Simulation summary

r2SCAN+rVV10 run on CdSb2Sn [I-42d], (1 0 0)-oriented surface finished: surface energy = 0.57 J/m2
r2SCAN+rVV10 run on silicon chloride trifluoride [P21], (1 0 -2)-oriented surface finished: surface energy = 0.10 J/m2
r2SCAN+rVV10 run on Cd2SeTe [P-4m2], (0 0 1)-oriented surface finished: surface energy = 0.50 J/m2
r2SCAN run on Co2Sn [Cmcm], (0 2 1)-oriented surface (remark: perhaps lowered by a distortion) finished: surface energy = 0.62 J/m2
r2SCAN run on Be2GeP4Sn [I-4], (0 0 1)-oriented surface (remark: may be polar) finished: surface energy = 1.15 J/m2
r2SCAN run on ZrCo6Ge6 [P6/mmm], (0001) surface, no spin finished: surface energy = 1.82 J/m2
r2SCAN run on CuTi2 [I4/mmm], (1 0 3)-oriented surface finished: surface energy = 2.09 J/m2
r2SCAN run on strontium trisulfide [Aea2], (1 0 0)-oriented surface finished: surface energy = 0.34 J/m2
r2SCAN run on Ca2Pt12Si7 [P-3], (10-11)-oriented surface finished: surface energy = 1.32 J/m2
r2SCAN+rVV10 run on SSeTl [C2], (1 1 1)-oriented surface (remark: may be polar) finished: surface energy = 0.32 J/m2
r2SCAN run on CdCr2S3Se [Imm2], (0 1 3)-oriented surface (remark: may be polar) finished: surface energy = 0.82 J/m2
r2SCAN run on YPS4 [I41/acd], (112) surface finished: surface energy = 0.29 J/m2
r2SCAN run on AuRuSc2 [Fm-3m], (3 1 1)-oriented surface finished: surface energy = 1.69 J/m2
r2SCAN+rVV10 run on AsInTe3 [R3m], (01-18)-oriented surface finished: surface energy = 0.33 J/m2
r2SCAN run on Ga3Hf2Ni [Cm], (2 0 -1)-oriented surface, no spin finished: surface energy = 1.67 J/m2
r2SCAN run on Sc2Ni2Sn [Cmmm], (151) surface, no spin finished: surface energy = 1.48 J/m2
r2SCAN run on Ti3InO [Pm-3m], (111) surface finished: surface energy = 1.42 J/m2
r2SCAN+rVV10 run on Ge3LiSbTe5 [R3m], (10-17)-oriented surface (remark: perhaps lowered by a distortion) finished: surface energy = 0.39 J/m2
r2SCAN run on MgZr3Zn4 [I4/mmm], (114) surface finished: surface energy = 1.63 J/m2
r2SCAN run on Co5Ga2Mn [P4/mmm], (1 1 3)-oriented surface finished: surface energy = 2.22 J/m2
r2SCAN run on N2TiW [P4/mmm], (1 0 0)-oriented surface (remark: perhaps lowered by a distortion) finished: surface energy = 1.40 J/m2
r2SCAN run on S2Zr9 [I41/amd], (1 0 5)-oriented surface finished: surface energy = 1.69 J/m2
r2SCAN run on Ti4Ni4Si7 [I4/mmm], (321) surface, no spin finished: surface energy = 2.13 J/m2
r2SCAN run on Ge2PtSm2 [C2/m], (0 0 1)-oriented surface finished: surface energy = 1.01 J/m2
r2SCAN run on C2SbTh2 [C2/c], (1 0 1)-oriented surface finished: surface energy = 0.88 J/m2
PBEsol run on Cr3Ge [Pm-3n], (100) surface, no spin finished: surface energy = 2.72 J/m2
r2SCAN run on Cu2MnSn [Fm-3m], (1 0 0)-oriented surface finished: surface energy = 0.92 J/m2
r2SCAN run on Cs2S2 [Immm], (101) surface finished: surface energy = 0.17 J/m2
r2SCAN run on BiCaCs [P4/nmm], (0 0 1)-oriented surface finished: surface energy = 0.12 J/m2
r2SCAN run on CsH3Mg [R-3m], (20-25)-oriented surface finished: surface energy = 0.31 J/m2
r2SCAN run on Ba10Cu5O17 [P-1], (0 1 1)-oriented surface finished: surface energy = 0.44 J/m2
r2SCAN run on AlLi2Pt [F-43m], (1 1 1)-oriented surface finished: surface energy = 0.87 J/m2